Calculated properties

## L12 LuAl3 (space group Pm-3m)
r²SCAN results
magnetic moment: 0.00 μB per atom

## CsCoZr3SiS3 (space group R-3m)
r²SCAN results
magnetic moment: 0.00 μB per atom

## Ge₆P₄S₁₂Si₃ (space group P4̄3m)
r²SCAN results
magnetic moment: 0.00 μB per atom

## Mg7Mn5Fe5Ge6O32 (space group P-1)
r²SCAN+U results
magnetic moment: 0.00 μB per atom

## CdO₁₂Pd₂Sm₄Zn (space group P1̄)
r²SCAN results
remark: 4f moments left out
magnetic moment: 0.00 μB per atom

## Bi₃Cu₂I₂ (space group R3̄m)
vdW-DF-cx results
magnetic moment: 0.00 μB per atom

## B₂InO₆Rh (space group R3̄)
r²SCAN results
magnetic moment: 0.00 μB per atom

## Si₂Sr (space group P6/mmm)
r²SCAN results
magnetic moment: 0.00 μB per atom

## Li4Fe4V4O15(OH) (space group P1)
r²SCAN+U results
remark: the magnetic order is undecided
magnetic moment: 0.03 μB per atom

## HfO₈Si₂Th (space group C2/c)
r²SCAN results
magnetic moment: 0.00 μB per atom

## Hf9C6As4 (space group P-3m1)
GGA-PBEsol results
magnetic moment: 0.00 μB per atom

## AgIn₂O₄Rb (space group P6̄m2)
r²SCAN results
magnetic moment: 0.00 μB per atom

## CsN₄O₂Pa₃ (space group P4/mmm)
r²SCAN+rVV10 results
magnetic moment: 0.00 μB per atom

## Ag2CdSiS4 (space group I-4)
r²SCAN+rVV10 results
magnetic moment: 0.00 μB per atom

## perovskite CaHfO₃
HSE06 results
magnetic moment: 0.00 μB per atom

## CsNi6In4Sb4 (space group P6/mmm)
r²SCAN+rVV10 results
magnetic moment: 0.00 μB per atom

## KVF6 (space group R-3)
r²SCAN results
magnetic moment: 0.00 μB per atom

## Be₁₂LaSi (space group C2/m)
r²SCAN results
magnetic moment: 0.00 μB per atom

## FeO₄Ta (space group I4₁md)
r²SCAN+U results
magnetic moment: 0.00 μB per atom

## Ca₂GdO₆Ta (space group P2₁/c)
r²SCAN results
remark: the magnetic order is undecided
magnetic moment: 0.70 μB per atom

## ullmannite-type BiIrS
r²SCAN+rVV10 results
magnetic moment: 0.00 μB per atom

## BeCd₂Te₃ (space group Cmc2₁)
r²SCAN+rVV10 results
magnetic moment: 0.00 μB per atom

## Be₅Sb₂Te₄ (space group I4₁/amd)
r²SCAN+rVV10 results
magnetic moment: 0.00 μB per atom

## Al₂₇Co₆La₂ (space group R3̄m)
r²SCAN results
magnetic moment: 0.00 μB per atom